DFT results

K4AuCuP2 in C2/m
functional: r2SCAN
cell volume per atom: 26.8 Å3/atom

Ta2Mn3Si in P63/mmc
functional: PBEsol
cell volume per atom: 12.9 Å3/atom

intermetallic BaMg$_2$AgGa in I4mm, La-on-Ba substitution (La$_{Ba}$), 1 in 5
functional: r2SCAN+SOC
remark: doubtful: it includes the strain energy of another functional's geometry
substitutional energy: -0.27 eV

Ba$_7$BiSb$_2$O$_2$ in I4/mmm, neutral Ba vacancy (V$_{Ba}$) (site 2 of 3), 24-atom cell
functional: r2SCAN+SOC
electronic DOS in a window of about ±0.4 eV centered on the Fermi energy: 0.019 states/eV per atom

intermetallic MoAl$_2$ in Cmcm, (001) surface plane, 5.5 Å film
functional: SCAN+rVV10
work function: 4.40 eV

intermetallic Pd$_4$Au$_4$Bi, (100)-oriented film, about 9 Å thick (on the ordered crystal's own axes), with Li for the outermost Au
functional: PBEsol
work function: 4.17 eV

InGa3AsSb3 in R3m, neutral H interstitial, 32-atom cell
functional: r2SCAN
maximum host-atom displacement Δr$_{max}$: 0.450 Å

intermetallic Mo$_5$Ag in P2/m
functional: r2SCAN+SOC
remark: doubtful: it includes the strain energy of another functional's geometry
E$_f$: 0.25 eV per atom

vanadium nickel phosphide V$_4$Ni$_2$P$_3$ in Amm2, (010) surface plane, 10.5 Å film
functional: HSE06
remark: doubtful: it includes the strain energy of another functional's geometry
γ$_{surf}$: 2.18 J/m^2

nickel silicide NiSi in Pmmn, Au-on-Si substitution (Au$_{Si}$), 1 in 16
functional: MACE-MPA-0 (machine-learned potential)
remark: doubtful
substitutional energy: 1.80 eV

NaAcPo$_2$ in R$\bar{3}$m, (11$\bar{2}$0) surface plane, 9.6 Å film
functional: HSE03
electron affinity χ: 2.86 eV

KNaC2 in Pnma
functional: PET-OMAD-S (machine-learned potential)
cell volume per atom: 18.9 Å3/atom